{"formula": "(2×1)-reconstructed silicon (100) surface with one fluorine atom bonded to each dimer atom", "case": "one impact of a neutral 25 eV Ne atom, normal-incidence trajectory, lateral offset 1.31 Å from Si (2.5 Å below top) and 0.63 Å from Si (3.9 Å below top), T = 0 K, evaluated when the force on the projectile is greatest", "xc": "r²SCAN", "remark": "not checked against measurements; one trajectory, not a mean", "potential energy referenced to the undisturbed surface and a distant projectile [eV]": 14.20}
{"formula": "intermediate in the aqueous oxidation of the Si-As bond of SiH2(OH)-AsH2 (a cluster model of arsenic-doped silicon) by H2O2 with HF", "case": "3 further explicit waters, etchant at 1 mol/L, its parts already together, multistep oxidation; at this point: adduct", "xc": "B3LYP-D4/C-PCM", "distance between the central Si and the leaving As [Å]": 2.526}
{"formula": "V_O–2F complex near the HfSiO₄/Si(001) interface", "case": "a-HfSiO₄, 0.4 Å from interface 1 = upper Si(001) surface in contact with HfSiO₄", "xc": "r²SCAN", "remark": "one site in one model; not checked against measurements", "energy of passivation with F₂ molecules as the source or sink of atoms (EF midway between the Si VBM and CBM, negative if exothermic) [eV]": -8.95, "passivation reaction energy (negative if exothermic) from 2 HF, releasing H2 (Fermi level at mid-gap of Si) [eV]": -3.32}
{"formula": "Zn₂SnO₄ (P₄₁₂₂) doped with 3.1×10^21 cm^-3 Ti on Zn sites (12.5% substitution)", "case": "r2SCAN cell dimensions of the dopant-free crystal, periodic neutral dopants on 6-coordinate sites with O ligands, spin-orbit effects excluded", "xc": "r²SCAN", "remark": "not checked against measurements; the Fermi level is uncertain", "Fermi energy measured from the bottom of the conduction band [eV]": 1.774}
{"formula": "MgZnO₂", "sg": "#26", "case": "interstitial carbon, ordered alloy", "xc": "r²SCAN", "nearest-neighbor C-O distance (charge state +4) [Å]": 1.28, "nearest-neighbor C-O distance (charge state +2) [Å]": 1.29, "nearest-neighbor C-O distance (charge state +1) [Å]": 1.23, "nearest-neighbor C-O distance (charge state 0) [Å]": 1.31}
{"formula": "wurtzite aluminium nitride", "sg": "#186", "case": "tungsten-on-aluminum substitution, charge 0, spin 3/2, about Cs symmetry, nucleus: Al with 4 N at 1.87 to 1.90 Å, 3.18 Å from the atom with the most spin, mean of 2 alike", "xc": "HSE06", "remark": "the ground state is unsure; the isotropic part lacks core polarization", "isotropic component of the aluminum-27 hyperfine interaction [MHz]": 12.3, "b(²⁷Al) = (A∥ − A_iso)/2 [MHz]": 0.90}
{"formula": "O interstitial at the asymmetric Σ27 (1 -4 1)/(-11 -4 5) grain boundary in fcc Ir (35.4° misorientation)", "case": "site no. 16 of 123 in order of increasing energy from a machine-learning potential, 1.06 solutes per nm²", "xc": "r²SCAN + Landauer transport", "remark": "this method missed its lab check on pure metals' clean boundaries; the solute changed the boundary's structure", "ΔγGB (specific resistance change from the clean GB) [fΩ m²]": -0.001, "Sharvin-corrected specific resistance [fΩ m²]": 0.621, "mean electron reflectivity seen from the (1 -4 1) grain [%]": 56.3, "mean electron reflectivity seen from the (-11 -4 5) grain [%]": 55.4, "conductance per area from the Landauer formula [×10¹⁵ S/m²]": 0.8991}
{"formula": "Sb_2 on F-terminated TiN(111), F filling every site of the next N layer", "case": "most stable configuration found, no reaction with the surface", "xc": "RPBE", "remark": "the same calculation in r2SCAN+rVV10 missed its lab check; rests on an intact structure that is metastable against reacting with the surface; a cluster changed between flat and heaped in this method; an idealized termination", "Eb/n relative to isolated adatoms (positive = attractive) [eV]": 1.42, "single-atom removal energy, referenced to an isolated adatom on the surface [eV]": 2.85}
{"formula": "α-cristobalite SiO2(101) with 4.9 single silanols per nm²", "case": "band of the Hf-O stretch of OH bonded to Hf and Ti (mixed with the Hf-O stretch of O bonded to Hf and Ti; skeletal bend at Ti bonded to three Cl and two O; one mode per cell) at the reacting site after the step Hf-O-H* + TiCl4 → Hf-O-TiCl3* + HCl (earlier: HfCl4 binds at O-H and loses Cl as HCl, then H2O replaces the grafted group's Cl with OH, releasing HCl (three times)), 1.6 nm² cell", "xc": "rev-vdW-DF2", "remark": "not checked against measurements; the product may have lower forms", "infrared intensity per cell for polarization perpendicular to the surface [km/mol]": 4.6}
{"formula": "gas-phase ion-pair formation e⁻ + HfCp(OMe) → HfCp⁺ + OCH3⁻ + e⁻", "xc": "CCSD(T)//ωB97X-D3(BJ)", "remark": "not checked against measurements; a ground state's spin is unsure", "0 K thermochemical threshold energy [eV]": 9.87}
{"formula": "tin substituted for silicon at the (131) twin boundary in C54-structured TiSi₂", "case": "substituted atom: Si, distance to boundary plane: 0.4 Å, area per solute: 0.73 nm², axis convention: a < b < c", "xc": "r²SCAN", "remark": "not checked against measurements", "segregation energy relative to a substitutional site in bulk TiSi₂ (negative = favorable segregation) [eV]": -0.03}
{"formula": "InAl₃P₄", "sg": "#215", "case": "antimony-on-aluminum substitution, ordered alloy", "xc": "DD-RSH-CAM", "nearest-neighbor Sb-P distance (charge state +2) [Å]": 2.49, "Sb displacement from the ideal lattice site, charge state +2 [Å]": 0.01, "nearest-neighbor Sb-P distance (charge state 0) [Å]": 2.62, "Sb displacement from the ideal lattice site, charge state 0 [Å]": 0.14, "nearest-neighbor Sb-P distance (charge state -1) [Å]": 2.57, "Sb displacement from the ideal lattice site, charge state -1 [Å]": 0.75}